| Compound | Space group | System | Method | Result |
|---|---|---|---|---|
| Sc5Se2 (scandium selenide) | C2/c, no. 15 | (11-1) facet | r²SCAN | workfunction 3.13 eV |
| Cu23Al8Cl (copper aluminum chloride) | P4/mmm, no. 123 | treated as non-magnetic | r²SCAN | V/N 12.4 Å3/atom |
| BaAgP (barium silver phosphide) | P63/mmc, no. 194 | (10-12) facet | r²SCAN | γ_surf 0.65 J m⁻² |
| MgHf3N | Pm-3m | - | r²SCANh | crystal density 10.81 g cm⁻³; signed distance to the hull of all other phases (positive above) 160 meV atom⁻¹ |